Relaxed structures from a DFT study of interstitial H in amorphous In-W oxide (In:W = 5:1)

They can include metastable forms and reference structures, such as a clean host or a free molecule. Learned potentials proposed many of the starting structures, and made any amorphous part.

A periodic cell (HIn50O105W10, charge +1), relaxed in r2SCAN:
166
Lattice="13.1703 0 0 0 13.1703 0 0 0 13.1703" pbc="T T T"
In 7.264 4.968 0.143
O 7.589 0.25 0.256
In 1.024 3.825 0.278
In 2.632 6.734 0.302
O 2.584 12.997 0.493
O 7.357 10.296 0.572
In 6.047 8.634 0.688
In 3.235 10.933 0.682
O 0.743 5.896 0.81
O 11.165 5.914 0.865
O 4.505 7.258 0.86
O 10.214 8.899 0.94
O 5.455 4.408 0.97
In 10.547 3.745 1.101
In 9.288 6.927 1.117
In 6.229 11.963 1.276
O 7.123 6.994 1.508
O 2.346 2.962 1.676
O 8.78 4.755 1.707
O 0.362 0.606 1.769
O 12.549 3.64 1.76
In 5.419 2.422 1.927
O 4.924 10.18 1.871
O 1.498 10.462 1.894
O 10.404 1.885 2.101
O 2.186 7.783 2.081
O 11.726 10.854 2.24
O 7.399 2.316 2.281
O 4.823 0.192 2.389
In 5.308 6.05 2.446
O 12.717 8.362 2.397
In 2.623 0.913 2.478
O 3.274 5.234 2.507
In 12.597 5.909 2.484
W 11.037 9.268 2.726
In 0.24 11.989 2.881
In 8.805 0.935 2.975
O 10.021 7.549 2.991
In 12.33 1.936 3.05
O 9.306 10.231 3.117
O 7.354 12.437 3.079
W 1.384 8.866 3.161
W 2.436 3.919 3.383
O 4.002 2.521 3.463
In 8.017 3.88 3.555
O 0.914 4.817 3.724
O 6.071 4.554 3.823
O 1.347 2.225 3.887
O 2.918 9.564 3.979
O 2.096 12.748 4.008
O 5.136 7.323 4.07
In 4.988 9.386 4.069
O 12.502 0.136 4.261
O 6.932 10.037 4.341
O 9.597 12.669 4.312
In 5.59 12.987 4.342
O 11.897 5.861 4.428
O 0.529 10.464 4.383
W 8.396 11.124 4.403
O 11.349 9.26 4.503
O 0.969 7.825 4.572
O 8.545 2.088 4.758
O 11.615 2.815 4.811
In 10.018 6.561 4.785
H 12.838 10.205 4.766
O 9.087 4.794 5.039
O 3.083 4.189 5.11
In 5.055 3.349 5.204
O 4.635 11.356 5.252
In 2.553 11.159 5.353
O 5.755 1.482 5.545
In 0.999 0.967 5.566
In 12.863 4.322 5.568
O 7.134 12.261 5.804
In 11.092 12.976 5.809
O 9.204 10.638 5.881
In 9.9 3.11 6.105
In 5.209 6.726 6.064
O 9.58 7.881 6.205
O 5.107 8.891 6.37
In 7.603 1.111 6.542
In 10.819 9.45 6.635
O 11.877 11.216 6.631
O 1.151 3.021 6.696
In 1.113 7.688 6.67
O 4.992 4.663 6.836
O 2.056 9.623 6.822
O 1.788 12.452 6.829
O 12.595 0.704 6.934
O 3.149 6.846 6.895
In 6.006 10.77 6.941
O 7.069 6.428 6.973
O 9.698 0.835 7.087
O 0.511 5.726 7.066
In 2.575 4.737 7.157
O 8.13 3.052 7.33
O 11.522 3.86 7.264
In 0.418 10.777 7.648
O 12.65 8.749 7.707
In 6.898 4.569 7.93
In 8.483 7.597 7.91
In 3.748 8.76 8.002
O 7.508 9.69 8.006
O 3.792 1.345 8.083
In 12.877 2.237 8.19
O 6.393 0.459 8.303
O 9.981 9.381 8.644
In 12.055 5.286 8.667
O 10.338 6.672 8.691
O 4.64 10.582 8.656
In 2.414 12.867 8.81
O 8.754 11.932 8.937
O 5.859 3.036 9.011
In 9.888 0.499 9.134
W 5.173 1.431 9.203
O 2.645 4.658 9.241
O 5.232 7.304 9.305
O 1.197 1.215 9.393
O 2.349 8.144 9.39
O 1.382 11.111 9.43
W 8.409 10.31 9.544
O 11.169 2.013 9.615
In 11.555 8.234 9.585
O 13.15 3.634 9.747
O 7.574 5.651 9.654
O 11.391 12.323 9.927
O 13.035 6.6 9.977
O 7.971 8.072 10.004
O 10.727 4.548 10.229
O 3.997 12.93 10.22
In 1.97 2.92 10.252
In 1.933 6.296 10.271
In 9.475 6.135 10.616
W 6.405 7.005 10.566
O 6.97 10.69 10.568
O 4.016 2.387 10.719
In 1.587 9.485 10.8
In 4.882 11.004 10.761
O 6.157 0.832 10.922
O 12.518 9.718 10.864
O 8.873 0.94 10.973
O 9.692 10.26 10.987
W 11.558 3.088 11.142
W 11.818 11.363 11.341
O 10.913 7.46 11.467
O 5.759 5.54 11.562
O 5.994 8.297 11.762
O 3.209 10.156 11.878
W 7.491 1.336 12.004
O 12.347 1.682 12
O 1.38 7.622 11.967
O 0.196 12.002 11.951
O 12.678 4.351 12.084
O 2.696 5.001 12.142
In 3.898 0.655 12.185
In 4.516 3.898 12.192
O 1.869 2.215 12.271
O 7.483 3.095 12.264
O 10.183 3.19 12.312
In 12.519 6.5 12.326
O 8.402 6.373 12.365
O 4.95 11.963 12.745
O 10.794 11.677 12.777
In 0.68 0.61 12.91
In 9.211 10.296 13.003
O 5.117 2.008 13.11

A periodic cell (HIn50O105W10, charge +1), relaxed in HSE06:
166
Lattice="13.1703 0 0 0 13.1703 0 0 0 13.1703" pbc="T T T"
In 7.272 4.97 0.143
O 7.572 0.231 0.225
In 1.026 3.831 0.273
In 2.629 6.753 0.283
O 2.587 13.014 0.495
O 7.344 10.288 0.561
In 6.042 8.62 0.689
In 3.235 10.954 0.675
O 0.75 5.892 0.811
O 11.17 5.903 0.881
O 4.493 7.251 0.882
O 5.48 4.42 0.983
O 10.205 8.897 0.957
In 10.536 3.723 1.098
In 9.298 6.913 1.143
In 6.221 11.95 1.279
O 7.127 6.992 1.504
O 2.305 2.975 1.702
O 8.785 4.736 1.709
O 0.352 0.604 1.772
O 12.536 3.631 1.752
O 4.912 10.177 1.842
In 5.433 2.437 1.936
O 1.5 10.485 1.889
O 2.161 7.818 2.045
O 10.4 1.879 2.119
O 11.698 10.873 2.248
O 7.397 2.29 2.313
O 4.826 0.174 2.409
O 12.713 8.417 2.398
In 2.633 0.908 2.49
In 12.602 5.842 2.474
In 5.321 6.05 2.456
O 3.304 5.215 2.583
W 11.041 9.283 2.724
In 0.225 11.998 2.881
In 8.815 0.932 3.007
O 10.017 7.572 3.001
In 12.328 1.938 3.057
W 1.382 8.891 3.138
O 9.293 10.244 3.114
O 7.36 12.438 3.076
O 4.002 2.511 3.45
W 2.442 3.899 3.4
In 8.02 3.873 3.551
O 0.924 4.787 3.732
O 6.078 4.53 3.809
O 1.355 2.197 3.901
O 2.916 9.582 3.958
O 2.075 12.74 4
O 5.165 7.325 4.082
In 4.976 9.38 4.071
O 12.482 0.138 4.261
O 6.906 10.058 4.314
O 9.575 12.659 4.348
In 5.601 12.977 4.348
O 11.909 5.854 4.402
O 0.515 10.462 4.362
W 8.383 11.115 4.394
O 0.988 7.845 4.54
O 11.339 9.291 4.494
H 12.821 10.172 4.713
O 8.566 2.097 4.767
O 11.614 2.831 4.807
In 10.043 6.566 4.771
O 9.105 4.807 5.002
O 3.075 4.127 5.139
In 5.061 3.35 5.2
In 2.553 11.169 5.34
O 4.628 11.357 5.255
O 5.781 1.49 5.517
In 0.981 0.961 5.561
In 12.855 4.324 5.571
O 7.123 12.254 5.818
In 11.086 12.978 5.818
O 9.17 10.584 5.855
In 9.897 3.142 6.093
In 5.221 6.736 6.077
O 9.659 7.839 6.238
O 5.096 8.891 6.375
In 7.607 1.121 6.543
In 1.101 7.693 6.629
In 10.815 9.466 6.643
O 1.125 3.038 6.698
O 11.856 11.233 6.672
O 5.027 4.687 6.8
O 2.045 9.626 6.802
O 1.783 12.452 6.822
O 12.584 0.727 6.919
O 3.138 6.852 6.89
In 6.006 10.755 6.94
O 0.504 5.743 7.035
O 7.076 6.454 7.002
O 9.683 0.813 7.103
In 2.541 4.754 7.145
O 8.129 3.074 7.303
O 11.513 3.875 7.261
In 0.42 10.775 7.637
O 12.657 8.76 7.695
In 6.91 4.584 7.923
In 8.511 7.604 7.911
In 3.724 8.779 7.983
O 7.513 9.692 8.007
O 3.812 1.337 8.082
In 12.879 2.245 8.181
O 6.413 0.525 8.333
O 4.638 10.579 8.647
In 12.043 5.282 8.671
O 10.341 6.666 8.717
O 9.975 9.366 8.651
In 2.415 12.878 8.802
O 5.823 3.074 8.988
O 8.758 11.908 8.985
In 9.904 0.479 9.131
W 5.17 1.471 9.208
O 2.603 4.667 9.225
O 5.233 7.263 9.339
O 1.218 1.239 9.358
O 2.387 8.16 9.414
O 1.391 11.115 9.409
O 11.175 2.003 9.62
In 11.563 8.228 9.578
W 8.391 10.291 9.557
O 13.14 3.624 9.745
O 7.589 5.628 9.671
O 13.046 6.603 9.933
O 7.958 8.052 9.993
O 11.381 12.306 9.953
In 1.969 2.925 10.25
O 10.734 4.539 10.24
In 1.928 6.313 10.25
O 3.997 12.948 10.22
O 6.94 10.666 10.548
In 9.49 6.128 10.627
W 6.418 6.971 10.567
O 4.013 2.403 10.715
In 4.865 11.03 10.746
In 1.597 9.495 10.792
O 6.156 0.896 10.939
O 12.528 9.727 10.859
O 8.891 0.932 10.957
O 9.654 10.216 10.999
W 11.578 3.081 11.131
W 11.823 11.355 11.353
O 10.949 7.441 11.456
O 5.793 5.499 11.568
O 6.022 8.233 11.782
O 1.379 7.615 11.95
O 3.199 10.187 11.873
W 7.527 1.322 11.993
O 12.37 1.694 11.987
O 0.173 12.027 11.963
O 12.694 4.354 12.073
O 2.707 5.02 12.148
In 3.904 0.663 12.187
In 4.504 3.914 12.212
O 1.854 2.23 12.264
O 7.51 3.054 12.332
O 10.22 3.174 12.31
In 12.521 6.482 12.335
O 8.452 6.341 12.39
O 4.947 11.981 12.739
O 10.785 11.635 12.77
In 0.685 0.625 12.926
In 9.198 10.268 13.008
O 5.005 2.057 13.154

A periodic cell (HIn50O105W10, charge +1), relaxed in r2SCAN:
166
Lattice="13.1703 0 0 0 13.1703 0 0 0 13.1703" pbc="T T T"
In 7.255 4.96 0.161
O 7.594 0.243 0.277
In 1.02 3.847 0.284
In 2.606 6.794 0.34
O 2.6 13.038 0.467
O 7.36 10.283 0.56
In 6.042 8.624 0.68
In 3.215 10.922 0.677
O 0.751 5.903 0.829
O 11.168 5.921 0.865
O 4.508 7.242 0.869
O 10.231 8.908 0.926
O 5.445 4.385 0.995
In 10.568 3.761 1.102
In 9.289 6.94 1.072
In 6.226 11.942 1.282
O 7.117 6.959 1.466
O 2.367 2.984 1.679
O 8.792 4.749 1.741
O 0.375 0.599 1.788
O 12.56 3.635 1.756
In 5.388 2.373 1.92
O 2.11 8.115 1.868
O 4.955 10.171 1.884
O 1.538 10.609 1.886
O 10.401 1.886 2.075
O 7.366 2.321 2.292
O 11.686 10.863 2.295
O 4.804 0.192 2.394
In 5.293 6.037 2.445
O 12.662 8.315 2.392
In 2.586 0.915 2.468
O 3.23 5.288 2.525
In 12.618 5.955 2.49
W 11.054 9.245 2.723
O 9.912 7.574 2.949
In 0.23 11.964 2.93
In 8.794 0.967 2.965
In 12.32 1.933 3.047
O 9.282 10.269 3.113
O 7.334 12.44 3.094
W 1.383 8.949 3.245
W 2.424 3.936 3.386
O 3.996 2.551 3.471
In 7.996 3.907 3.536
O 0.892 4.819 3.741
O 1.319 2.256 3.886
O 6.089 4.607 3.901
O 2.993 9.448 4.016
In 5.045 9.363 4.047
O 5.209 7.306 4.069
O 2.138 12.82 4.078
O 12.498 0.145 4.267
O 0.616 10.386 4.292
O 9.564 12.745 4.329
O 11.813 5.782 4.388
O 6.956 10.031 4.441
W 8.402 11.151 4.397
In 5.552 12.963 4.354
O 1.024 7.655 4.46
O 11.264 9.121 4.507
O 8.573 2.214 4.728
O 11.534 2.864 4.769
In 10.116 6.764 4.786
O 3.082 4.206 5.112
In 5.041 3.348 5.214
O 8.925 5.035 5.159
O 4.624 11.311 5.246
In 2.526 11.127 5.307
O 5.771 1.488 5.513
In 1.025 0.959 5.565
In 12.856 4.289 5.554
H 8.198 5.419 5.736
O 7.109 12.276 5.823
In 11.089 12.954 5.808
O 9.25 10.728 5.877
In 5.221 6.685 6.052
In 9.916 3.045 6.172
O 9.508 7.951 6.241
O 5.145 8.82 6.394
In 7.587 1.107 6.536
In 1.103 7.664 6.567
In 10.819 9.49 6.631
O 1.154 3.013 6.701
O 7.183 6.277 6.84
O 2.059 9.578 6.787
O 11.818 11.272 6.781
O 1.772 12.41 6.829
O 12.578 0.758 6.885
O 4.976 4.65 6.869
O 3.14 6.825 6.873
In 6.025 10.717 6.92
O 0.488 5.715 7.024
O 9.69 0.878 7.08
In 2.552 4.735 7.162
O 8.086 3.074 7.284
O 11.518 3.854 7.259
O 12.649 8.719 7.649
In 0.428 10.736 7.603
In 8.457 7.555 7.939
In 6.832 4.525 8.006
In 3.736 8.737 7.979
O 7.53 9.65 8.003
O 3.801 1.315 8.08
In 12.888 2.217 8.206
O 6.416 0.487 8.313
O 4.647 10.556 8.636
In 12.067 5.286 8.651
O 10.342 6.671 8.673
O 10.001 9.392 8.667
In 2.409 12.827 8.806
O 8.752 11.935 8.905
In 9.883 0.494 9.143
O 5.83 3.023 9.088
W 5.163 1.395 9.221
O 2.637 4.644 9.244
O 5.28 7.253 9.273
O 1.208 1.192 9.394
O 2.423 8.123 9.439
O 1.387 11.066 9.403
W 8.431 10.314 9.535
O 11.168 2.006 9.614
O 7.597 5.654 9.617
In 11.575 8.229 9.561
O 13.151 3.627 9.743
O 13.049 6.606 9.939
O 11.386 12.333 9.934
O 7.98 8.054 10.022
O 10.725 4.532 10.189
O 4.013 12.908 10.201
In 1.965 2.906 10.258
In 1.943 6.284 10.292
O 6.972 10.683 10.541
In 9.498 6.122 10.608
W 6.416 6.991 10.574
O 3.993 2.354 10.743
In 4.886 10.964 10.747
In 1.592 9.47 10.797
O 6.155 0.804 10.936
O 12.518 9.722 10.855
O 8.86 0.939 10.986
O 9.675 10.285 10.999
W 11.563 3.097 11.142
W 11.841 11.373 11.336
O 10.921 7.456 11.449
O 5.784 5.511 11.556
O 5.964 8.289 11.746
O 3.218 10.145 11.867
O 0.222 12.026 11.921
W 7.481 1.329 12.024
O 12.335 1.688 12.006
O 1.34 7.617 11.961
O 12.675 4.373 12.072
In 3.931 0.626 12.182
In 4.495 3.895 12.205
O 2.708 5.042 12.152
O 1.833 2.26 12.281
O 7.504 3.088 12.285
O 10.188 3.229 12.308
O 8.403 6.34 12.345
In 12.526 6.523 12.335
O 4.952 11.934 12.749
O 10.832 11.676 12.785
In 0.683 0.623 12.923
In 9.227 10.326 13.022
O 5.157 1.996 13.091

A periodic cell (HIn50O105W10, charge +1), relaxed in HSE06:
166
Lattice="13.1703 0 0 0 13.1703 0 0 0 13.1703" pbc="T T T"
O 7.58 0.221 0.239
In 7.263 4.955 0.16
In 1.003 3.859 0.29
In 2.598 6.826 0.316
O 7.351 10.276 0.545
O 2.606 13.06 0.463
In 6.038 8.611 0.674
In 3.219 10.947 0.669
O 0.755 5.907 0.826
O 11.171 5.915 0.882
O 4.487 7.25 0.897
O 10.218 8.898 0.941
O 5.473 4.402 1.011
In 10.56 3.747 1.106
In 9.293 6.925 1.1
In 6.225 11.929 1.284
O 7.119 6.962 1.459
O 2.314 3.003 1.711
O 0.378 0.601 1.789
O 12.546 3.632 1.754
O 8.795 4.731 1.753
In 5.401 2.389 1.935
O 2.079 8.104 1.872
O 4.95 10.169 1.859
O 1.551 10.612 1.876
O 10.401 1.883 2.096
O 7.365 2.29 2.318
O 11.688 10.857 2.285
O 4.816 0.18 2.407
O 12.653 8.324 2.402
In 2.597 0.92 2.478
In 12.622 5.939 2.483
In 5.307 6.041 2.452
O 3.272 5.259 2.608
W 11.059 9.252 2.726
In 0.229 11.968 2.916
In 8.807 0.965 2.997
O 9.908 7.592 2.963
In 12.322 1.936 3.054
O 9.279 10.287 3.109
O 7.344 12.439 3.092
W 1.388 8.965 3.237
W 2.42 3.922 3.408
O 3.986 2.534 3.459
In 7.992 3.891 3.536
O 0.9 4.814 3.745
O 1.311 2.241 3.906
O 6.089 4.575 3.88
In 5.04 9.358 4.036
O 2.997 9.46 3.995
O 5.239 7.309 4.08
O 2.125 12.821 4.07
O 12.486 0.14 4.257
O 0.626 10.401 4.27
O 11.815 5.774 4.368
O 6.939 10.048 4.408
W 8.393 11.144 4.389
O 9.548 12.737 4.362
In 5.566 12.956 4.356
O 1.029 7.693 4.459
O 11.259 9.163 4.495
O 8.587 2.222 4.734
O 11.535 2.863 4.778
In 10.12 6.745 4.769
O 3.066 4.139 5.146
O 8.911 5.045 5.141
In 5.039 3.346 5.207
O 4.62 11.311 5.24
In 2.529 11.139 5.293
O 5.791 1.494 5.489
In 1.006 0.951 5.556
In 12.84 4.292 5.555
H 8.2 5.43 5.724
O 7.099 12.268 5.837
In 11.093 12.954 5.806
O 9.224 10.677 5.853
In 5.235 6.696 6.062
In 9.918 3.037 6.178
O 9.601 7.903 6.268
O 5.135 8.818 6.401
In 7.579 1.108 6.548
In 1.091 7.672 6.555
In 10.824 9.502 6.634
O 1.121 3.033 6.703
O 5.019 4.676 6.827
O 2.048 9.585 6.772
O 11.815 11.28 6.787
O 1.772 12.412 6.824
O 12.571 0.771 6.875
O 7.202 6.304 6.86
O 3.126 6.829 6.87
In 6.019 10.705 6.919
O 0.472 5.732 6.998
O 9.684 0.866 7.087
In 2.509 4.753 7.15
O 8.09 3.076 7.274
O 11.504 3.868 7.258
In 0.432 10.744 7.596
O 12.655 8.74 7.65
In 8.488 7.571 7.933
In 6.853 4.536 7.991
In 3.712 8.752 7.96
O 7.534 9.652 7.996
O 3.814 1.308 8.075
In 12.893 2.225 8.196
O 6.424 0.539 8.347
O 4.64 10.552 8.624
In 12.053 5.281 8.658
O 10.344 6.664 8.7
O 9.99 9.377 8.667
In 2.409 12.841 8.799
O 8.76 11.916 8.941
O 5.789 3.058 9.047
In 9.911 0.474 9.13
W 5.151 1.436 9.224
O 2.592 4.652 9.226
O 5.273 7.202 9.303
O 1.227 1.216 9.365
O 1.391 11.076 9.39
O 2.45 8.135 9.453
W 8.412 10.3 9.539
O 11.176 1.998 9.617
O 7.601 5.615 9.644
In 11.577 8.226 9.557
O 13.139 3.619 9.742
O 13.059 6.611 9.897
O 7.963 8.022 10
O 11.384 12.314 9.953
O 10.724 4.521 10.201
O 4.015 12.924 10.201
In 1.96 2.916 10.258
In 1.937 6.298 10.276
O 6.939 10.663 10.508
In 9.506 6.116 10.616
W 6.423 6.947 10.571
O 3.988 2.366 10.734
In 4.869 10.99 10.728
In 1.606 9.479 10.786
O 12.528 9.734 10.854
O 6.155 0.877 10.955
O 8.889 0.926 10.962
O 9.622 10.233 11.002
W 11.579 3.092 11.132
W 11.863 11.373 11.347
O 10.951 7.44 11.436
O 5.809 5.47 11.568
O 5.993 8.221 11.761
O 1.332 7.622 11.944
O 3.212 10.175 11.859
O 0.211 12.058 11.937
W 7.53 1.312 12.005
O 12.361 1.7 11.989
O 12.681 4.381 12.06
O 2.719 5.081 12.145
In 3.948 0.633 12.182
In 4.471 3.916 12.229
O 1.817 2.298 12.279
O 10.226 3.209 12.312
In 12.523 6.512 12.345
O 7.53 3.041 12.351
O 8.454 6.3 12.373
O 4.953 11.95 12.743
O 10.824 11.628 12.767
In 0.698 0.652 12.936
In 9.218 10.287 13.02
O 5.023 2.06 13.138

A periodic cell (HIn50O105W10, charge +1), relaxed in r2SCAN:
166
Lattice="13.1703 0 0 0 13.1703 0 0 0 13.1703" pbc="T T T"
In 7.297 4.957 0.1
O 7.678 0.185 0.246
O 4.614 2.138 0.235
In 0.945 3.889 0.284
In 2.58 6.829 0.351
O 2.603 12.984 0.4
O 7.378 10.285 0.554
In 6.052 8.638 0.667
In 3.244 10.892 0.667
O 0.692 5.945 0.784
O 11.13 5.936 0.831
O 4.488 7.29 0.878
O 5.513 4.461 0.956
O 10.199 8.893 0.961
In 10.521 3.766 1.061
In 9.27 6.943 1.138
In 6.259 11.93 1.308
O 7.128 7.013 1.502
O 8.763 4.744 1.729
O 0.446 0.603 1.755
O 2.075 2.931 1.815
O 12.491 3.679 1.756
O 4.964 10.162 1.894
O 1.563 10.562 1.879
O 2.103 7.98 2.022
O 10.401 1.885 2.075
In 5.434 2.572 2.057
O 11.699 10.858 2.247
In 2.752 0.876 2.323
O 7.416 2.267 2.274
O 4.867 0.159 2.393
O 3.316 5.188 2.425
In 5.322 6.057 2.419
O 12.68 8.334 2.416
In 12.545 6.04 2.469
W 11.051 9.264 2.757
In 12.365 1.913 2.943
In 0.241 11.98 2.88
In 8.826 0.926 2.998
O 10.055 7.505 3.012
O 9.262 10.192 3.142
O 7.365 12.408 3.115
W 1.367 8.959 3.289
W 2.355 4.003 3.365
O 3.84 2.466 3.478
In 8.009 3.839 3.575
O 0.978 5.115 3.624
O 5.983 4.345 3.7
O 2.989 9.461 4.042
O 2.158 12.966 4.042
O 5.23 7.257 4.091
In 5.03 9.332 4.058
O 12.484 0.179 4.206
O 0.954 2.61 4.16
H 11.05 3.794 4.18
O 0.656 10.491 4.303
O 9.612 12.657 4.301
O 11.799 5.615 4.372
W 8.398 11.112 4.417
In 5.571 12.966 4.354
O 11.33 9.271 4.514
O 6.932 10.019 4.459
O 11.373 2.981 4.616
O 0.937 7.778 4.579
O 8.533 2.08 4.796
In 10.023 6.535 4.817
O 3.036 4.257 5.092
O 9.055 4.769 5.072
In 4.94 3.304 5.218
O 4.609 11.34 5.245
In 2.521 11.19 5.285
In 1.062 0.994 5.534
In 13.028 4.217 5.53
O 5.721 1.472 5.551
O 7.112 12.271 5.837
In 11.103 12.941 5.775
O 9.233 10.69 5.903
In 5.203 6.719 6.102
O 9.59 7.904 6.187
In 9.819 3.104 6.253
O 5.103 8.861 6.375
In 7.564 1.091 6.565
In 10.852 9.483 6.609
In 1.118 7.679 6.662
O 12.544 0.905 6.754
O 1.265 3.022 6.835
O 4.966 4.636 6.838
O 2.067 9.624 6.797
O 11.809 11.307 6.837
O 1.769 12.464 6.826
O 3.153 6.842 6.915
In 6.008 10.729 6.911
O 9.704 0.866 7.047
O 0.52 5.703 7.029
O 7.072 6.395 6.983
O 11.586 3.813 7.172
In 2.606 4.746 7.211
O 8.064 3.022 7.403
In 0.443 10.764 7.611
O 12.66 8.746 7.676
In 8.496 7.594 7.887
In 6.849 4.564 7.974
In 3.729 8.775 7.995
O 7.513 9.666 7.989
O 3.839 1.345 8.103
In 12.942 2.192 8.229
O 6.454 0.513 8.413
In 12.069 5.248 8.619
O 10.358 6.642 8.644
O 9.985 9.35 8.623
O 4.644 10.585 8.641
In 2.469 12.831 8.808
O 8.785 11.909 8.88
In 9.955 0.452 9.065
O 5.818 3.072 9.094
W 5.176 1.444 9.267
O 2.672 4.663 9.298
O 5.238 7.274 9.295
O 1.243 1.171 9.433
O 2.35 8.137 9.39
O 1.414 11.097 9.405
In 11.578 8.215 9.54
W 8.434 10.299 9.514
O 11.204 1.989 9.578
O 7.575 5.617 9.676
O 13.154 3.623 9.758
O 13.034 6.572 9.947
O 11.434 12.313 9.904
O 7.977 8.04 9.985
O 10.685 4.495 10.146
O 4.065 12.917 10.22
In 1.981 2.918 10.271
In 1.934 6.306 10.31
O 6.996 10.694 10.539
In 9.487 6.126 10.581
W 6.405 6.985 10.563
O 4.022 2.353 10.793
In 1.601 9.496 10.791
O 12.528 9.715 10.839
In 4.918 10.963 10.752
O 8.949 0.904 10.89
O 9.699 10.261 10.964
O 6.166 0.864 11.076
W 11.532 3.082 11.123
W 11.849 11.36 11.325
O 10.902 7.476 11.415
O 5.753 5.525 11.562
O 5.996 8.297 11.742
O 3.253 10.134 11.854
O 0.22 12.011 11.935
W 7.635 1.275 12.005
O 12.3 1.673 11.999
O 1.344 7.667 11.96
O 12.584 4.372 12.07
In 4.025 0.611 12.208
O 2.664 5.087 12.179
O 1.769 2.338 12.29
O 10.127 3.178 12.277
In 4.43 3.934 12.275
In 12.493 6.54 12.311
O 7.435 2.998 12.375
O 8.43 6.362 12.351
O 10.815 11.665 12.755
O 5 11.924 12.762
In 0.705 0.64 12.869
In 9.237 10.278 12.986

A periodic cell (HIn50O105W10, charge +1), relaxed in HSE06:
166
Lattice="13.1703 0 0 0 13.1703 0 0 0 13.1703" pbc="T T T"
O 7.57 0.241 0.249
In 7.262 4.967 0.16
In 1.007 3.87 0.268
In 2.599 6.825 0.328
O 2.621 13.05 0.443
O 7.359 10.279 0.56
In 6.046 8.618 0.698
In 3.225 10.938 0.669
O 0.737 5.915 0.815
O 11.176 5.912 0.899
O 4.486 7.263 0.912
O 5.475 4.408 1.014
O 10.195 8.869 0.972
In 10.552 3.76 1.09
In 9.288 6.908 1.147
In 6.234 11.931 1.288
O 7.12 6.973 1.494
O 0.4 0.539 1.735
O 2.303 2.98 1.689
O 12.548 3.59 1.7
O 8.781 4.724 1.732
In 5.425 2.416 1.946
O 2.072 8.043 1.934
O 4.947 10.177 1.866
O 1.556 10.579 1.875
O 10.396 1.919 2.15
O 11.683 10.827 2.257
O 4.827 0.184 2.4
In 2.628 0.902 2.449
O 7.379 2.283 2.377
O 12.657 8.314 2.444
In 5.312 6.043 2.46
In 12.627 6.02 2.494
O 3.265 5.248 2.557
W 11.038 9.244 2.768
In 12.392 1.875 2.928
In 0.216 11.936 2.897
In 8.816 0.95 3.037
O 9.96 7.55 3.022
O 9.262 10.242 3.126
O 7.349 12.429 3.102
W 1.379 8.952 3.265
O 3.97 2.523 3.444
W 2.419 3.92 3.372
In 8.009 3.878 3.586
O 0.898 4.818 3.704
O 1.281 2.239 3.877
O 6.077 4.544 3.854
In 5.022 9.364 4.046
O 2.988 9.47 4.011
O 2.118 12.823 4.048
O 5.218 7.311 4.086
O 12.458 0.155 4.21
H 11.08 3.728 4.158
O 0.624 10.412 4.282
O 9.573 12.68 4.346
O 11.847 5.779 4.39
O 6.92 10.041 4.405
W 8.381 11.121 4.401
In 5.569 12.969 4.353
O 1.029 7.707 4.516
O 11.281 9.249 4.518
O 11.539 3.012 4.62
O 8.594 2.114 4.822
In 10.02 6.587 4.807
O 9.188 4.759 5.006
O 3.052 4.153 5.107
In 5.025 3.348 5.199
O 4.606 11.345 5.244
In 2.52 11.151 5.299
In 1.021 0.941 5.51
O 5.764 1.495 5.505
In 12.946 4.387 5.593
O 7.1 12.265 5.835
In 11.07 12.955 5.803
O 9.199 10.65 5.87
In 5.218 6.737 6.075
In 9.805 3.137 6.274
O 9.625 7.873 6.251
O 5.102 8.872 6.392
In 7.572 1.102 6.554
In 1.103 7.706 6.612
In 10.826 9.495 6.632
O 12.527 0.91 6.742
O 1.147 3.087 6.696
O 4.964 4.68 6.819
O 2.046 9.621 6.794
O 11.796 11.307 6.819
O 1.739 12.442 6.817
O 3.139 6.857 6.887
In 6.002 10.735 6.925
O 7.067 6.423 7.009
O 9.682 0.872 7.113
O 0.502 5.77 7.068
O 11.527 3.878 7.195
In 2.594 4.77 7.166
O 8.028 3.067 7.362
In 0.418 10.76 7.614
O 12.647 8.762 7.671
In 8.49 7.605 7.92
In 6.827 4.593 7.981
In 3.718 8.778 7.983
O 7.515 9.687 8.007
O 3.804 1.315 8.077
In 12.904 2.236 8.177
O 6.413 0.542 8.353
O 4.634 10.577 8.64
In 12.043 5.28 8.662
O 10.335 6.656 8.704
O 9.971 9.364 8.654
In 2.422 12.848 8.793
O 5.76 3.08 9.022
O 8.757 11.916 8.969
In 9.902 0.48 9.144
W 5.147 1.456 9.222
O 2.61 4.668 9.246
O 1.223 1.224 9.337
O 5.232 7.235 9.357
O 2.391 8.151 9.418
O 1.392 11.1 9.395
O 11.191 2.002 9.591
In 11.557 8.224 9.566
W 8.401 10.299 9.551
O 13.141 3.629 9.722
O 7.576 5.608 9.696
O 13.038 6.606 9.928
O 7.951 8.034 9.998
O 11.377 12.316 9.962
In 1.966 2.92 10.244
O 10.704 4.506 10.184
O 4.015 12.934 10.207
In 1.923 6.312 10.276
O 6.943 10.664 10.537
In 9.489 6.108 10.621
W 6.415 6.96 10.591
O 3.992 2.375 10.74
In 4.872 11 10.74
In 1.595 9.493 10.788
O 12.52 9.727 10.846
O 6.159 0.898 10.953
O 8.897 0.932 10.977
O 9.646 10.226 11
W 11.581 3.089 11.121
O 10.934 7.437 11.443
W 11.834 11.357 11.351
O 5.788 5.49 11.598
O 6.015 8.234 11.792
O 1.349 7.632 11.948
O 3.211 10.178 11.856
O 0.191 12.029 11.942
W 7.531 1.323 12.01
O 12.366 1.688 11.96
O 12.673 4.38 12.04
In 3.974 0.636 12.182
In 4.467 3.923 12.241
O 2.703 5.071 12.169
O 1.813 2.297 12.258
O 10.232 3.192 12.305
In 12.515 6.514 12.339
O 7.533 3.05 12.359
O 8.457 6.318 12.39
O 4.966 11.948 12.744
O 10.805 11.622 12.776
In 0.718 0.635 12.882
In 9.222 10.246 13.02
O 5.027 2.068 13.153
